Simulation summary

SrLa (space group P-6m2) / GGA-PBEsol / DOS near EF (about ±0.2 eV): 1.713 states/eV per atom / ⟨vF⟩: 2.282 10⁵ m/s / Hill shear modulus: 10.20 GPa / isotropic Young's modulus in the Voigt–Reuss–Hill (VRH) scheme: 26.30 GPa / c11: 34.96 GPa / c12: 20.49 GPa
RhGa (space group Pm-3m), on the lattice of CoGa / HSE06 hybrid DFT / theoretical electronic band gap: 0.00 eV
Ba2SrWO6 (space group Fm-3m), on the lattice of Ba2SrSeO6 / GGA-PBEsol / static εr: 82.4
Y2ZrScP2 (space group Immm), -1.6% biaxial strain in the (001) plane / WC / DOS near EF (about ±0.2 eV): 1.066 states/eV per atom / E_strained − E_unstrained: 5.939 meV per atom / mean in-plane stress (negative in compression): -3.437 GPa